[rev-vdW-DF2] reaction Mo(N(CH3)2)* → Mo(CH3NCH2)* + H* on Mo/Si-terminated tetragonal MoSi2(110) (remark: this method missed its lab check; the barrier may be too low, as DFT didn't follow the whole path): activation energy from the adsorbed reactant = 0.60 eV
[RPBE//rev-vdW-DF2] H transfer from adsorbed Mo(N(CH3)2)4 to the surface to form Mo(CH3NCH2)(N(CH3)2)3* + H* on Mo(321) already covered with 5.4 Si atoms/nm², A = 1.67 nm² (remark: the reactant is unbound in this method, so this means little): activation energy from the adsorbed reactant = 0.70 eV
[RPBE//rev-vdW-DF2] SiH3N(CH3)2* → SiH2N(CH3)2* + H* on TaSi2(10-12), Si-terminated, 7.9 CH3 nm⁻² precoverage, A = 1.53 nm² (remark: the surface itself rearranges; an adsorbed state may be short-lived; it may split as it lands; the layer has a lower arrangement that the search missed; the reactant is unbound in this method, so this means little): activation energy from the adsorbed reactant = 2.17 eV
[RPBE//rev-vdW-DF2] Pt(C2H4)F5(a) → PtF5(a) + C2H4(a) on the platinum (111) surface: activation energy from the adsorbed reactant = 1.37 eV
[RPBE//rev-vdW-DF2] the reaction Si3H8* → SiH3SiH2* + SiH3* on Si-terminated PtSi(011) (axes b < a < c) precovered with 3.8 CH3 per nm², 1.58 nm² cell (remark: the reactant is unbound in this method, so this means little): activation energy from the adsorbed reactant = 0.93 eV
[optB88-vdW//rev-vdW-DF2] the reaction N2H4* → NH2NH* + H* on Ru(0001) precovered with 2.0 CH2CHCHCH2 per nm², 1.02 nm² cell (remark: the same calculation in rev-vdW-DF2 missed its lab check on clean surfaces' barriers): activation energy from the adsorbed reactant = 0.79 eV, reverse Ea relative to isolated adsorbed products = 1.52 eV, ΔETS relative to the clean surface (gas-phase reference for both) = 0.38 eV
[RPBE//rev-vdW-DF2] reaction Al(CH3)2(Cp)* → Al(CH3)2* + (Cp)* on Al-terminated Ni2Al3(10-11) (remark: an adsorbate's ring lies on the surface, and has nearly left its metal; the top lies below the separated reactants or products): activation energy from the adsorbed reactant = -0.09 eV
[r2SCAN+rVV10//rev-vdW-DF2] the reaction Ni(CH2CHCH2)(Cp)* → Ni(CH2CCH2)(Cp)* + H* on Ni-terminated δ-Ni2Si(100) (axes b < a < c) precovered with 22.9 Ni per nm², 1.05 nm² cell (remark: the same calculation in rev-vdW-DF2 missed its lab check on clean surfaces' barriers; may include the slab's own magnetism; an adsorbate's ring lies on the surface, and has nearly left its metal; an adsorbed state may be short-lived; the program warned about an electronic state): activation energy from the adsorbed reactant = 1.04 eV
[RPBE//rev-vdW-DF2] surface reaction N2H4(ads) → 2 NH2(ads) on Ir(111) with 1.9 preadsorbed Cp ligands per nm², A = 1.61 nm² (remark: the layer has a lower arrangement that the search missed): activation energy from the adsorbed reactant = 0.61 eV
[rev-vdW-DF2] reaction Mo(N(CH3)2)4* → Mo(CH3NCH2)(N(CH3)2)3* + H* on Si-terminated Mo5Si3(110) (remark: this method missed its lab check): activation energy from the adsorbed reactant = 0.99 eV, transition-state energy referenced to the vapour-phase reactant = -1.49 eV
[rev-vdW-DF2] surface reaction cyclo[CH(SiI2)CHCHCHCH]* → (Cp)* + SiI2* over Ni/Si-terminated NiSi(010), axis setting b < a < c (remark: this method missed its lab check; a bond is so stretched that an adsorbate may be little more than its pieces; the barrier may be far too high, as the path may not begin at the reactant's lowest pose): activation energy from the adsorbed reactant = 1.06 eV
[optB88-vdW//rev-vdW-DF2] the reaction OH* → H* + O* on Ru/Si-terminated CsCl-type RuSi(110) precovered with 13.4 O per nm², 0.97 nm² cell (remark: the same calculation in rev-vdW-DF2 missed its lab check on clean surfaces' barriers; the surface itself rearranges; the layer rearranges into a lower form than its reference; the layer has a lower arrangement that the search missed; the barrier may be too high, as the path starts above the reactants' lowest state; counts from the reactant's rearranged layer; the top may be too high, as its layer is in a higher form than the reactant's; may include a further rebuilding of the surface): activation energy from the adsorbed reactant = 2.04 eV
[optB88-vdW//rev-vdW-DF2] reaction Co(acac)2* → Co(CH3C(O)CHC(CH2)O)(acac)* + H* on Si-terminated CoSi2(111) precovered with 2.7 N(CH3)2 per nm², 1.49 nm² cell, acac: acetylacetonate (remark: the same calculation in rev-vdW-DF2 missed its lab check on clean surfaces' barriers): activation energy from the adsorbed reactant = 0.91 eV, transition-state energy referenced to the vapour-phase reactant = -0.98 eV, ΔETS relative to the clean surface (gas-phase reference for both) = 0.60 eV
[rev-vdW-DF2] the reaction CHOH* → CH* + OH* on Al-terminated NiAl(100) (remark: this method missed its lab check): activation energy from the adsorbed reactant = 0.06 eV
[r2SCAN+rVV10//rev-vdW-DF2] the reaction Rh(C2H4)2(Cp)* → Rh(C2H4)(Cp)* + C2H4* on Rh(111) precovered with 5.1 O per nm², 1.57 nm² cell (remark: the same calculation in rev-vdW-DF2 missed its lab check on clean surfaces' barriers; only an estimate, as no saddle converged; the slab's lower magnetic state isn't used): activation energy from the adsorbed reactant = 1.43 eV, ΔETS relative to the clean surface (gas-phase reference for both) = 0.03 eV
[optB88-vdW//rev-vdW-DF2] reaction Al(CH3)3* → Al(CH3)2* + CH3* on the Al/Rh termination of RhAl(110) precovered by F at 11.9 per nm², A = 1.01 nm² (remark: the same calculation in rev-vdW-DF2 missed its lab check on clean surfaces' barriers; the surface itself rearranges; the layer rearranges into a lower form than its reference; an adsorbed state may be short-lived; it may split as it lands; the layer has a lower arrangement that the search missed; the saddle has no imaginary mode on a rigid slab; counts from the reactant's rearranged layer; may include a further rebuilding of the surface; the top lies below the separated reactants or products): activation energy from the adsorbed reactant = -0.02 eV
[rev-vdW-DF2] the reaction SiH2I2* → SiHI2* + H* on Si-terminated NiSi2(111) precovered with 7.8 CO per nm², 1.15 nm² cell (remark: this method missed its lab check on clean surfaces' barriers; the surface itself rearranges; the layer rearranges into a lower form than its reference; the layer has a lower arrangement that the search missed; counts from the reactant's rearranged layer; the top may be too high, as its layer is in a higher form than the reactant's; the layer is metastable): activation energy from the adsorbed reactant = 0.98 eV
[RPBE//rev-vdW-DF2] reaction Cu(hfac)(vtms)* → Cu(CF3C(O)CC(CF3)O)(vtms)* + H* on Al-terminated θ-CuAl2(001) precovered with 21.9 Cu per nm², 1.83 nm² cell, hfac: hexafluoroacetylacetonate, vtms: vinyltrimethylsilane, SiC5H12 (remark: the surface itself rearranges; the layer rearranges into a lower form than its reference; it may split as it lands; counts from the reactant's rearranged layer; the top may be too high, as its layer is in a higher form than the reactant's; the layer is metastable; the reactant is unbound in this method, so this means little): activation energy from the adsorbed reactant = 1.75 eV
[rev-vdW-DF2] reaction H2* → 2 H* on CH3-precovered (7.7 nm⁻²), Al/Co-terminated CoAl(110), A = 0.91 nm² (remark: this method missed its lab check on clean surfaces' barriers; it may split as it lands): activation energy from the adsorbed reactant = 1.19 eV
[r2SCAN+rVV10//rev-vdW-DF2] decomposition of chemisorbed or physisorbed CH3CH to surface-bound CH3C and H on Hf/N-terminated HfN(100) (remark: the same calculation in rev-vdW-DF2 missed its lab check): activation energy from the adsorbed reactant = 1.51 eV
[rev-vdW-DF2] reaction HfCpCl* → Hf(Cp)* + Cl* on Si-terminated HfSi(210) (axes b < c < a) (remark: this method missed its lab check): activation energy from the adsorbed reactant = 1.25 eV
[RPBE//rev-vdW-DF2] dissociation of Al(CH3CH(CH2)CH3)3Cl* into Al(CH3CH(CH2)CH3)3* and Cl* on Al/Ru-terminated RuAl(110) (remark: the barrier may be too low, as DFT didn't follow the whole path): activation energy from the adsorbed reactant = 0.66 eV
[optB88-vdW//rev-vdW-DF2] surface step Al(C2H5)F* → AlF* + C2H5* on Al-terminated ZrAl3(110) with the D0₂₃ structure (remark: the same calculation in rev-vdW-DF2 missed its lab check; the top lies below the separated reactants or products): activation energy from the adsorbed reactant = 0.52 eV
[RPBE//rev-vdW-DF2] reaction Si3H8* → SiH3SiH2SiH2* + H* on Si-terminated MnP-type RhSi(011) (axes b < a < c) precovered with 4.4 CH2CHCH2 per nm², A = 1.58 nm² (remark: the layer rearranges into a higher form than its reference, and a lower one may exist; the reactant is unbound in this method, so this means little): activation energy from the adsorbed reactant = 2.23 eV